Compound & Symmetry & System & Method & Remark & Result \\
\hline
Pt$_3$AgCu$_2$Al$_2$ & Pmmm, no. 47 & - & SOGGA & - & average DOS within approximately ±0.4 eV of the Fermi level 0.245 states/eV per atom \\
ordered MoAs$_{0.75}$P$_{0.25}$ & Pm, no. 6 & - & hybrid DFT (HSE06) & doubtful: the average over energy may be far from the value at the Fermi level itself, and can even change the other way & average DOS within approximately ±0.4 eV of the Fermi level 0.431 states/eV per atom \\
LaCoAl & P2$_1$/c, no. 14 & - & hybrid DFT (HSE06) & - & average DOS within approximately ±0.4 eV of the Fermi level 0.457 states/eV per atom \\
ZrTiCSe & P-6m2, no. 187 & neutral nitrogen at an interstitial site ($\mathrm{N_{i}}$), 32-atom cell & DFT-PBEsol & - & average DOS within approximately ±0.4 eV of the Fermi level 0.297 states/eV per atom \\
Nb$_4$VC$_2$N$_3$ & P3m1, no. 156 & neutral missing nitrogen atom ($\mathrm{Va_{N}}$) (site 3 of 3), 40-atom cell & DFT-PBEsol & - & average DOS within approximately ±0.4 eV of the Fermi level 0.471 states/eV per atom \\
Mg$_5$Rh$_2$Pt & Pbam, no. 55 & - & hybrid DFT (HSE06) & - & average DOS within approximately ±0.4 eV of the Fermi level 0.314 states/eV per atom \\
antiperovskite Ni$_3$ZnC & - & germanium at the carbon position (GeC), 1 in 8 & hybrid DFT (HSE06) & - & average DOS within approximately ±0.4 eV of the Fermi level 0.310 states/eV per atom \\
beta-CoAl & - & boron at the aluminum position (BAl), 12.5% B & rSCAN & doubtful: the k-mesh, or the interpolation on it, may be too coarse & average DOS within approximately ±0.4 eV of the Fermi level 0.462 states/eV per atom \\
Fe$_4$Co$_3$Ni$_9$ & P-4m2, no. 115 & palladium at the nickel position (PdNi) (site 3 of 5), 11.1% Pd & DFT-PBEsol & - & average DOS within approximately ±0.4 eV of the Fermi level 0.826 states/eV per atom; spin polarization near E$_F$ -47.94 %; M$_{tot}$ per cell 21.24 μB; highest spin magnetic moment among all atomic sites 2.931 μB \\
Y$_4$Pt$_4$GaSn$_5$ & P1, no. 1 & - & DFT (r2SCAN) & - & average DOS within approximately ±0.4 eV of the Fermi level 0.421 states/eV per atom; formation energy referenced to the C2/m phases of Y$_2$Pt$_2$Ga$_3$ and Y$_2$Pt$_2$Sn$_3$ -3.405 meV atom⁻¹ \\
TiNbV & P4/nmm, no. 129 & - & r²SCAN+D3(BJ)-ATM & - & average DOS within approximately ±0.4 eV of the Fermi level 1.341 states/eV per atom \\
NbMo$_2$Al$_8$ & C2/m, no. 12 & - & DFT (r2SCAN) & - & average DOS within approximately ±0.4 eV of the Fermi level 0.351 states/eV per atom \\
Pt5S2Se3Te5 & P3m1 & neutral Se vacancy (site 2 of 3), 60-atom cell & MS-PBEl & - & average DOS within approximately ±0.4 eV of the Fermi level 0.317 states/eV per atom \\
Zr3S3Se2Te & P3m1 & P substituting for Se (site 2 of 2), 12.5% P & HSE06+D3(BJ) & - & average DOS within approximately ±0.4 eV of the Fermi level 0.087 states/eV per atom \\
BaNb$_4$O$_6$ & Cmmm, no. 65 & phosphorus at the oxygen position (PO) (4-fold site), 1 in 18 & r²SCAN+D3(BJ) & - & average DOS within approximately ±0.4 eV of the Fermi level 0.268 states/eV per atom \\
RhSn$_4$ & C2/m, no. 12 & neutral missing tin atom (VSn), 30-atom cell & DFT (r2SCAN) & - & average DOS within approximately ±0.4 eV of the Fermi level 0.434 states/eV per atom \\
TiNbWN$_3$ & P3m1, no. 156 & neutral missing nitrogen atom (VN) (next to 3 Nb and 3 Ti), 24-atom cell & GAM & - & average DOS within approximately ±0.4 eV of the Fermi level 0.416 states/eV per atom \\
La$_2$CoPt$_3$Ge$_4$ & C222, no. 21 & gold at the platinum position (AuPt) (4-fold site), 1 in 9 & HISS & - & average DOS within approximately ±0.4 eV of the Fermi level 0.342 states/eV per atom; spin polarization near E$_F$ -5.99 %; M$_{tot}$ per cell 5.686 μB; highest spin magnetic moment among all atomic sites 1.942 μB \\
Hf$_3$Ta$_3$NbC$_7$ & P1, no. 1 & neutral niobium-on-hafnium antisite defect (NbHf) (site 1 of 3), 28-atom cell & DFT-PBEsol & doubtful: it relaxed to a cell whose proportions differ from the given one's by over 8% & average DOS within approximately ±0.4 eV of the Fermi level 0.289 states/eV per atom \\
TaAu5 & Amm2 & Mo substituting for Ta, 1 in 6 & DFT (r2SCAN) & - & average DOS within approximately ±0.4 eV of the Fermi level 0.502 states/eV per atom \\
Ti$_4$SiN$_2$ & Cmcm, no. 63 & - & HSE12s & - & average DOS within approximately ±0.4 eV of the Fermi level 0.381 states/eV per atom \\
Ta$_2$Se & P4/nmm, no. 129 & lutetium at the tantalum position (LuTa) (14-fold site), 1 in 16 & rev-vdW-DF2 & - & average DOS within approximately ±0.4 eV of the Fermi level 0.560 states/eV per atom \\
1T-ZrTe$_2$ & P-3m1, no. 164 & - & DFT (r2SCAN) & - & average DOS within approximately ±0.4 eV of the Fermi level 0.247 states/eV per atom \\
Y$_2$Pt$_3$CuGa$_4$ & P-4m2, no. 115 & neutral copper-on-platinum antisite defect (CuPt) (5-fold site), 30-atom cell & HSE12s & - & average DOS within approximately ±0.4 eV of the Fermi level 0.429 states/eV per atom \\
RhPtNiAl$_3$ & P4mm, no. 99 & - & DFT (r2SCAN) & - & average DOS within approximately ±0.4 eV of the Fermi level 0.375 states/eV per atom \\
Yb$_5$Cu$_2$Cd & I4/mcm, no. 140 & neutral cadmium-on-ytterbium antisite defect (CdYb) (14-fold site), 32-atom cell & DFT (r2SCAN) & doubtful: the average over energy may be far from the value at the Fermi level itself, and can even change the other way & average DOS within approximately ±0.4 eV of the Fermi level 5.791 states/eV per atom \\
ordered AlP$_{0.5}$As$_{0.5}$ & C2/m, no. 12 & - & DFT (r2SCAN) & - & average DOS within approximately ±0.4 eV of the Fermi level 0.176 states/eV per atom \\
CaFeCoC$_2$ & I-4m2, no. 119 & - & r²SCAN+SOC & - & average DOS within approximately ±0.4 eV of the Fermi level 0.401 states/eV per atom \\
Nb2Mn3Pd & P63/mmc & Pt substituting for Pd, 1 in 6 & r²SCAN+rVV10+SOC & - & average DOS within approximately ±0.4 eV of the Fermi level 0.883 states/eV per atom \\
IrZn$_{15}$ & P-6m2, no. 187 & cadmium at the zinc position (CdZn) (site 1 of 5), 1 in 45 & SOGGA11 & - & average DOS within approximately ±0.4 eV of the Fermi level 0.229 states/eV per atom \\
TiMo$_3$Ga$_2$C$_2$ & P3m1, no. 156 & - & hybrid DFT (HSE06) & - & average DOS within approximately ±0.4 eV of the Fermi level 0.345 states/eV per atom \\
Ca3Mg4 & P63/m & - & TM & - & average DOS within approximately ±0.4 eV of the Fermi level 0.787 states/eV per atom \\